Calculated properties

[hybrid DFT (HSE06)] Si vacancy with 3 N in place of 3 C beside it near the interface of SiO2 on the polar faces of 4H-SiC, 3.2 Å into the 4H-SiC from interface 1, the Si face, (0001), of 4H-SiC against SiO2 (remark: one site in one model; shallow levels aren't counted): stable charge state at the VBM of 4H-SiC = 0.00 e, stable defect charge in the n-type limit (EF = E_CBM) of 4H-SiC = -1 e